- CsNbMoO6 (P3): r2SCAN average volume per atom 17.9 Å^3/atom
- Sc2Se3 (scandium sesquiselenide) (#15): r²SCAN shifted to the HSE06 gap refractive index at 589 nm for light polarized along b 3.42, principal refractive index at 589 nm (axis close to the bc-plane normal) 3.50, refractive index at 3° from [001] at a wavelength of 589 nm 3.56
- CsPaSe3 (#221): r²SCAN+rVV10 bulk modulus 59 GPa
- Y4PTe3 (#139): r²SCAN+rVV10 density of states at the Fermi level 0.39 per eV per atom
- PbYF7 (P21): r2SCAN average Bader charge of Pb 2.57 e, average Bader charge of Y 2.45 e, average Bader charge of F -0.72 e
- NaC6O2Br4 (P21/c): r²SCAN+rVV10 carbon 2p occupation number per atom 2.4, occupied C 2p band center relative to the valence band maximum -6.06 eV, oxygen 2p occupation number per atom 4.7, occupied O 2p band center relative to the valence band maximum -4.16 eV, bromine 4p occupation number per atom 4.9, occupied Br 4p band center relative to the valence band maximum -3.36 eV
- Cs3PrEr2Te6 (#12): r²SCAN+rVV10 electron effective mass m* 0.47 mₑ
- Y2MgRh2 (Immm): r2SCAN unscreened Drude plasma energy 4.08 eV, minimum Drude plasma frequency over polarization directions 3.62 eV, energy of the lowest plasmon mode 9.10 eV, solar absorptance α_s (opaque) 45 %, visible transmittance T_vis at a film thickness of 10 nm 31 %, spectral width of the hyperbolic regime 0.00 eV